Computed values

| Formula | Symmetry | System | Theory | Remark | Result |
|---|---|---|---|---|---|
| Hf3VC2As2 | P3m1 | neutral As vacancy (next to 6 Hf), 32-atom cell | DFT-HSE06 | - | DOS near EF (about ±0.4 eV) 0.309 states/eV per atom |
| LaNiCu11 | P-1 | neutral Ni-on-Cu antisite (next to 8 Cu and 2 Ni), 26-atom cell | DFT (LDA) | - | DOS near EF (about ±0.4 eV) 0.426 states/eV per atom |
| A15 Nb3Au | - | Rh_Au, 1 out of 8 | DFT-PBEsol | - | DOS near EF (about ±0.4 eV) 1.123 states/eV per atom |
| tetragonal Ba2FeBiO6 | No. 139 | - | DFT-r2SCAN | not the ground state | DOS near EF (about ±0.4 eV) 0.101 states/eV per atom; spin polarisation in the vicinity of the Fermi level 44.64 %; maximum site-projected spin moment 2.845 μB |
| trigonal TiHfTaSe6 | No. 156 | v_Se[0] (site 4 of 6), 36 atoms/cell | rVV10 | - | DOS near EF (about ±0.4 eV) 0.355 states/eV per atom |
| tetragonal Mg2YPd5 | No. 139 | - | DFT-r2SCAN | - | DOS near EF (about ±0.4 eV) 0.314 states/eV per atom |
| Cu3Au-type PdCu3 | - | Nb_Pd, 1 out of 8 | optPBE-vdW | - | DOS near EF (about ±0.4 eV) 0.451 states/eV per atom |
| cubic ZrNiCuAl | No. 216 | Fe_Cu, 1 out of 8 | DFT-r2SCAN | - | DOS near EF (about ±0.4 eV) 0.461 states/eV per atom; spin polarisation in the vicinity of the Fermi level -3.44 % |
| tetragonal Y5SnSe4 | No. 87 | I_Se, 1 out of 12 | DFT-r2SCAN | - | DOS near EF (about ±0.4 eV) 0.422 states/eV per atom |
| Si5C | P-4m2 | Ge substituting for C, 1 in 8 | GFN1-xTB (tight binding) | - | DOS near EF (about ±0.4 eV) 0.054 states/eV per atom |
| cubic ordered Hf0.5Zr0.5V2 | No. 216 | Mo_Hf, 1 out of 4 | rev-vdW-DF2 | - | DOS near EF (about ±0.4 eV) 1.619 states/eV per atom |
| orthorhombic Au2Ag | No. 62 | - | mBEEF | - | DOS near EF (about ±0.4 eV) 0.257 states/eV per atom |
| orthorhombic Mg3Y2Co2 | No. 65 | v_Y[0], 35 atoms/cell | r2SCAN+rVV10 | - | DOS near EF (about ±0.4 eV) 0.653 states/eV per atom; spin polarisation in the vicinity of the Fermi level -20.82 %; net spin magnetisation per cell 8.475 μB; maximum site-projected spin moment 1.633 μB |
| AgCu7 | Cmmm | Li substituting for Ag, 1 in 4 | BEEF-vdW | - | DOS near EF (about ±0.4 eV) 0.284 states/eV per atom |
| trigonal Sc3CoAl3Sn2 | No. 157 | - | DFT-r2SCAN | - | DOS near EF (about ±0.4 eV) 0.418 states/eV per atom |
| tetragonal La2AgAl7 | No. 115 | La_Al[0] (site 2 of 5), 40 atoms/cell | BEEF-vdW | - | DOS near EF (about ±0.4 eV) 0.454 states/eV per atom |
| tetragonal HfGaAl | No. 129 | Sn_Ga, 1 out of 8 | AM05 | - | DOS near EF (about ±0.4 eV) 0.422 states/eV per atom |
| tetragonal In2ScAg2Pd | No. 139 | - | DFT-r2SCAN | - | DOS near EF (about ±0.4 eV) 0.276 states/eV per atom; energy relative to the composition-weighted average of In2ScPd3 and In2ScAg3 in their P4/mmm forms -16.29 meV per atom |
| tetragonal La8Pt4Pd12Al15Ni | No. 119 | - | DFT-PBEsol | - | DOS near EF (about ±0.4 eV) 0.729 states/eV per atom |
| tetragonal V4Mo3Co | No. 123 | - | DFT-r2SCAN | - | DOS near EF (about ±0.4 eV) 0.800 states/eV per atom; spin polarisation in the vicinity of the Fermi level 20.63 %; maximum site-projected spin moment 1.518 μB |
| hexagonal Zr3InN2 | No. 194 | B_N, 1 out of 12 | GAM | - | DOS near EF (about ±0.4 eV) 0.438 states/eV per atom |
| Ga6N5Sb | Pm | neutral N vacancy (site 5 of 5), 24-atom cell | DFT-r2SCAN | - | DOS near EF (about ±0.4 eV) 0.084 states/eV per atom |
| TaMoRh8 | Cmmm | - | AM05 | - | DOS near EF (about ±0.4 eV) 1.160 states/eV per atom |
| Ti2AlN | P63/mmc | Mo substituting for Al, 1 in 8 | r2SCAN+SOC | - | DOS near EF (about ±0.4 eV) 0.450 states/eV per atom |